Computed values

GGA-PBEsol predicts that monoclinic Rh8CoNi (space group #10) has an enthalpy of mixing ΔH_mix from the R-3m end members Rh4Co and Rh4Ni of -0.022 meV per atom, a Poisson's ratio (Voigt–Reuss–Hill average) of 0.258, a polycrystalline longitudinal sound velocity of 6.404 km s⁻¹, a v_t (polycrystal) of 3.657 km s⁻¹ and a θ_D from the mean sound velocity of 514.5 K.